Simulation summary

rhombohedral In4Se3S [R3m]; PBE+D3(BJ); mh* (harmonic average over directions): 0.114 m0; Voigt–Reuss–Hill shear modulus: 15.18 GPa; VRH Young's modulus: 38.60 GPa; elastic constant C11: 65.99 GPa; elastic constant C12: 21.48 GPa; elastic constant C13: 14.61 GPa
NbMoReS6 [Cm], sheet, 3 layers; r2SCAN+D3(BJ)-ATM; mh* (harmonic average over directions): 1.129 m0
monoclinic indium gallium selenide (InGaSe2) [C2/m]; RPBE+D3; mh* (harmonic average over directions): 0.274 m0
triclinic Be4La2YScO10 [P1]; revTPSS (remark: doubtful); mh* (harmonic average over directions): 1.348 m0
cubic yttrium lutetium nickel antimonide (Y3LuNi4Sb4) [P-43m]; PBEsol (remark: doubtful: the gap is so narrow that the bands may be inverted); mh* (harmonic average over directions): 0.252 m0
orthorhombic In2BrI [Amm2]; rVV10; mh* (harmonic average over directions): 0.311 m0
Cs2HgTeS [Pmc21]; PBEsol; mh* (harmonic average over directions): 1.119 m0; mixing energy relative to Cs2HgS2 and Cs2HgTe2 in the Pbam structure: 12.29 meV/atom
monoclinic SnGeSi6O16 [C2]; PBE; mh* (harmonic average over directions): 2.888 m0
HfSSe [C2/m], sheet, 3 layers; LDA; mh* (harmonic average over directions): 0.175 m0
orthorhombic cesium potassium sulfide (CsKS3) [Cmc21]; PBEsol; mh* (harmonic average over directions): 3.078 m0; Voigt–Reuss–Hill shear modulus: 8.95 GPa; VRH Young's modulus: 22.75 GPa; max. Γ phonon freq. (computed cell): 463.5 cm⁻¹; polycrystalline Poisson's ratio ν (Hill average): 0.271; longitudinal sound velocity vl (polycrystalline): 3.074 km/s
monoclinic scandium aluminum indium nitride (Sc3Al2InN6) [Cm]; LDA; mh* (harmonic average over directions): 0.362 m0
orthorhombic lead zirconium hafnium oxide (Pb3ZrHf2O9) [Amm2]; optB86b-vdW; mh* (harmonic average over directions): 0.586 m0
WSSe [P3m1], sheet, 2 layers; PBE+SOC; mh* (harmonic average over directions): 0.806 m0
orthorhombic Ge2TeSe [Pmc21], sheet, 3 layers; vdW-DF-cx; mh* (harmonic average over directions): 0.243 m0
orthorhombic Sn4Ge2HfSiO16 [Fmmm]; r2SCAN; mh* (harmonic average over directions): 1.885 m0; mixing energy relative to Sn2GeSiO8 and Sn2GeHfO8 in the Pmmm structure: -28.95 meV/atom
monoclinic indium gallium selenide (In3GaSe4) [Pm], sheet, 1 layer; PBE+D3(BJ) (remark: doubtful); mh* (harmonic average over directions): 7.051 m0
Zn2InAl2GaO8 [Cm]; PBE (remark: doubtful); mh* (harmonic average over directions): 1.490 m0
orthorhombic Rb2KAsCl3F3 [Fmm2]; PBEsol (remark: doubtful); mh* (harmonic average over directions): 4.384 m0
monoclinic H4SnN2F2 [C2/m], sheet, 2 layers; r2SCAN (remark: doubtful); mh* (harmonic average over directions): 0.848 m0
trigonal Ga3Al3AsP2Sb3 [P31m]; PBE+D3(BJ); mh* (harmonic average over directions): 0.164 m0; mixing energy relative to GaAlAsSb and GaAlPSb in the P3m1 structure: -1.492 meV/atom; Voigt–Reuss–Hill shear modulus: 36.79 GPa; VRH Young's modulus: 92.60 GPa; max. Γ phonon freq. (computed cell): 384.8 cm⁻¹; polycrystalline Poisson's ratio ν (Hill average): 0.259
orthorhombic lutetium scandium tantalum oxide (LuSc2TaO7) [C2221]; PBEsol (remark: doubtful); mh* (harmonic average over directions): 1.711 m0
tetragonal HfZrGe2O8 [I-4]; PBEsol (remark: doubtful); mh* (harmonic average over directions): 2.371 m0
monoclinic potassium sodium silver selenide (K2Na5AgSe4) [Cm]; PBE+D3; mh* (harmonic average over directions): 1.288 m0
AlIn2Ga9N12 [P31m]; PBEsol; mh* (harmonic average over directions): 0.445 m0; mixing energy relative to InGa3N4 and AlGa3N4 in the P3m1 structure: -9.853 meV/atom
monoclinic Al5SbPAs3 [Cm]; r2SCAN; mh* (harmonic average over directions): 0.364 m0
LaYAl2O6 [R32]; r2SCAN (remark: doubtful); mh* (harmonic average over directions): 1.028 m0
tetragonal GeS2 [P42/nmc], sheet, 2 layers; PBEsol+D3 (remark: doubtful); mh* (harmonic average over directions): 0.675 m0
skippenite (Bi2Se2Te) [R-3m], sheet, 2 layers; LDA; mh* (harmonic average over directions): 0.271 m0
Cd3Br4Cl2 [P-1], sheet, 1 layer; r2SCAN+D4 (remark: doubtful); mh* (harmonic average over directions): 1.441 m0
monoclinic aluminum niobium nitride (Al3Nb3N8) [Pm]; rev-vdW-DF2; mh* (harmonic average over directions): 1.269 m0
monoclinic GeS2O6 [P21/c]; r2SCAN (remark: doubtful); mh* (harmonic average over directions): 4.156 m0
monoclinic GaAlSbAs [Pm]; PBE+D3(BJ) (remark: doubtful: the gap is so narrow that the bands may be inverted); mh* (harmonic average over directions): 0.141 m0